Computed values

| compound | symmetry | system | functional | remark | result |
|---|---|---|---|---|---|
| Hf5Te4 | I4/m | Na dopant on a Hf site (Na_Hf) (12-fold site), sublattice concentration 1/15 | DFT-PBEsol | - | mean density of states in a window of roughly ±0.4 eV centred on EF 0.546 states/eV per atom |
| Hf4TiCrC4 | C2/m | neutral N interstitial (N_i), 30-site supercell | AM05 | - | mean density of states in a window of roughly ±0.4 eV centred on EF 0.481 states/eV per atom |
| dizirconium silicide | I4/mcm | Re dopant on a Si site (Re_Si), Re doping level: 25% | DFT (LDA) | - | mean density of states in a window of roughly ±0.4 eV centred on EF 0.914 states/eV per atom |
| Nb5Fe | P4/mmm | - | MS0 | - | mean density of states in a window of roughly ±0.4 eV centred on EF 1.004 states/eV per atom; spin polarization ratio near the Fermi energy 8.37 %; maximum spin magnetic moment on a single atom 1.569 μ_B |
| Ti10PtSb5 | I422 | neutral vacant Ti site (Va_Ti) (6-fold site), 32-site supercell | DFT (LDA) | - | mean density of states in a window of roughly ±0.4 eV centred on EF 1.066 states/eV per atom |
| TiIrGe | Pnma | - | DFT (LDA) | - | mean density of states in a window of roughly ±0.4 eV centred on EF 0.686 states/eV per atom |
| ScHfPt4In2 | P-6m2 | neutral In-on-Pt antisite defect (In_Pt) (next to 1 Hf, 3 In, 4 Pt and 3 Sc), 32-site supercell | DFT-r2SCAN | - | mean density of states in a window of roughly ±0.4 eV centred on EF 0.420 states/eV per atom |
| Mg2Sc2Cu | I4/mmm | neutral Mg interstitial, 25-atom cell | vdW-DF2 | doubtful: the average over energy may be far from the value at the Fermi level itself, and can even change the other way | mean density of states in a window of roughly ±0.4 eV centred on EF 0.881 states/eV per atom |
| MgYAu4Al2 | R-3m | - | r2SCAN+rVV10 | - | mean density of states in a window of roughly ±0.4 eV centred on EF 0.357 states/eV per atom |
| ZrGaAl2 | P4/mmm | Sc dopant on a Zr site (Sc_Zr), sublattice concentration 1/8 | MS-B86bl | - | mean density of states in a window of roughly ±0.4 eV centred on EF 0.419 states/eV per atom |
| Ca2La4As3N2 | I4/mmm | neutral vacant N site (Va_N), 33-site supercell | DFT-PBEsol | - | mean density of states in a window of roughly ±0.4 eV centred on EF 0.355 states/eV per atom |
| Sc8GeAs5 | I-4 | Y dopant on a Sc site (Y_Sc) (site 2 of 2), sublattice concentration 1/16 | r2SCAN+SOC | - | mean density of states in a window of roughly ±0.4 eV centred on EF 0.857 states/eV per atom |